MgTa2O4 (Pnnm) was studied in TASK, where its computed Eg^dir − Eg (TASK) equals 0.01 eV.